First-principles data

| crystal | symmetry | system | theory | result |
|---|---|---|---|---|
| CoZnOS | P3m1 | - | SCAN | maximum site-projected spin moment 2.618 μB |
| intermetallic MnZn | #221 | biaxially strained by +1% in the (110) plane | PBEsol | D_calc 7.748 g/cm³; average distance from each atom to its closest neighbor 2.545 Å; min. Zn–1NN distance 2.545 Å; longest Zn bond length in the first coordination shell 2.572 Å; strain perpendicular to the (110) plane -0.573 % |